DFT results

With PBEsol, we obtain for intermetallic Nb2Pd(100) surface [#69] (t_film = 5.4 Å) a surface energy of 2.52 J/m2.

Calculations on the (100) surface of RbMnP [P4/nmm] (13.4 Å film) with MACE-MPA-0 (machine-learned potential) yield a surface energy of 0.47 J/m2.

With BLYP, we obtain for the (100) surface plane of tungsten molybdenum carbide (WMoC) [#29] (t_film = 6.0 Å) (remark: doubtful: it includes the strain energy of another functional's geometry) a surface energy of 2.39 J/m2.

With HSE06, we obtain for intermetallic TaPt8(001) surface [#139] (t_film = 3.9 Å) (remark: doubtful: it includes the strain energy of another functional's geometry) a surface energy of 2.21 J/m2.

With SG4, we obtain for the (001) surface plane of zinc zirconium germanide (Zn2ZrGe2) [#63] (t_film = 9.5 Å) (remark: doubtful: it includes the strain energy of another functional's geometry) a surface energy of 1.48 J/m2.

Calculations on the (100) surface of HfNi7As2 [I4/mmm] (3.7 Å film) with LDA (remark: doubtful: it includes the strain energy of another functional's geometry) yield a surface energy of 2.27 J/m2.

With N12-SX, we obtain for digallium pentatelluride(101) surface [#87] (t_film = 10.3 Å) (remark: doubtful: it includes the strain energy of another functional's geometry) a surface energy of 0.23 J/m2.

Calculations on the (11-20) surface plane of scandium carbide (Sc5C) [#166] (t_film = 9.8 Å) with HSE06 (remark: doubtful: it includes the strain energy of another functional's geometry) yield a surface energy of 1.51 J/m2.

With WC, we obtain for intermetallic V2CoPd(110) surface [#123] (t_film = 3.7 Å) (remark: doubtful: it includes the strain energy of another functional's geometry) a surface energy of 2.75 J/m2.

Calculations on the (100) surface of IrCo4Al5 [Cmmm] (8.1 Å film) with r2SCAN yield a surface energy of 2.35 J/m2.

With r2SCAN+D3(BJ), we obtain for the (110) surface plane of barium lanthanum rhodium oxide (Ba2LaRhO6) [#225] (t_film = 12.0 Å) (remark: doubtful: it includes the strain energy of another functional's geometry) a surface energy of 1.24 J/m2.

With SevenNet-0 (machine-learned potential), we obtain for the (001) surface of Ca2RhN2 [I4/mmm] (12.2 Å film) a surface energy of 0.45 J/m2.

Calculations on the (10-11) surface plane of sodium lithium lead antimonide (Na2Li2PbSb2) [#166] (t_film = 8.4 Å) with PBEsol yield a surface energy of 0.54 J/m2.

With TPSS, we obtain for ordered PbS0.2Se0.6Te0.2(100) surface [#107] (t_film = 8.7 Å) (remark: doubtful: it includes the strain energy of another functional's geometry) a surface energy of 0.24 J/m2.

With r2SCAN, we obtain for magnesium sesquicarbide(001) surface [#58] (t_film = 3.7 Å) a surface energy of 1.05 J/m2.

With r2SCAN, we obtain for SrHN(110) surface [#107] (t_film = 7.9 Å) (remark: doubtful: the cell's symmetry or starting geometry may have kept it from a lower structure) a surface energy of 0.29 J/m2.